[r2SCAN] CsBa7Ir12O36(O2) [R3]: average volume per atom = 14.7 Å^3/atom
[HSE06] ordered In0.5Al0.5As [R3m]: calculated band gap E_g = 1.39 eV
[r2SCAN] KPd4Se2F4 [P-42m]: E_form = -1.26 eV atom⁻¹
[r2SCAN] terbium iron selenide (Tb2FeSe4) [Pnma]: average volume per atom = 27.5 Å^3/atom
[r²SCAN+rVV10] skutterudite iridium triantimonide (110): surface formation energy = 1.33 J/m²
[r2SCAN] Mn3Pd6Sn [C2/m]: modulus of elasticity in shear = 60 GPa, E-modulus = 160 GPa
[r2SCAN] Zr2Ge2As [Amm2], (001) surface: surface formation energy = 0.67 J/m²
[HSE06] lithium magnesium aluminum fluoride (LiMg2AlF8) [P-42_1m]: calculated minimum direct energy gap = 8.74 eV
[r2SCAN] ScTa3N6 [P1]: E_form = -1.37 eV atom⁻¹
[r2SCAN] KHfAsSe [R3m], elements: metals: lowest E_f (antisite pair) = 4.04 eV
[r2SCAN] PdSn2 [F-43m]: bulk modulus B_0 = 85 GPa
[r²SCAN, averaged at 300 K, over all directions] GaOF [Pnma]: average effective mass of holes = 2.14 m_e
[r2SCAN] KRh2GeO6 [P2_1/m]: modulus of elasticity in shear = 36 GPa, E-modulus = 92 GPa
[r2SCAN] perovskite lanthanum lutetium oxide: modulus of elasticity in shear = 75 GPa, E-modulus = 193 GPa
[r2SCAN] barium aluminum niobate (11-22) [P6_3/mmc]: ionisation energy = 4.59 eV
[r2SCAN] potassium barium hafnium nitride (KBa7Hf8N16) [R-3m]: E_form = -1.33 eV atom⁻¹
[r²SCAN+rVV10] cobalt aluminum telluride (CoAlTe3) [R3m]: average volume per atom = 26.4 Å^3/atom
[HSE06] KNaB2Te2O10 [Pna2_1]: calculated band gap E_g = 4.31 eV
[r2SCAN] Pt10As3Te17 [Cm], no spin: mass per unit volume = 9.68 g/cc, atomization energy per atom = 3.87 eV atom⁻¹, DOS at E_F = 0.211 per eV per atom
[PBEsol] yttrium scandium sulfide (Y4Sc3S8) [I4/mmm]: modulus of elasticity in shear = 55 GPa, E-modulus = 137 GPa
[r2SCAN] Pd6B [Pmn21]: average volume per atom = 14.0 Å^3/atom
[r2SCAN] Mn2Co2Ni2SnGe [Pmmm]: average volume per atom = 12.7 Å^3/atom
[HSE06+D3] ScSiTe3 [R-3]: average volume per atom = 28.2 Å^3/atom
[HSE06] Ga23Sn2As11P12 [P3m1]: calculated band gap E_g = 0.25 eV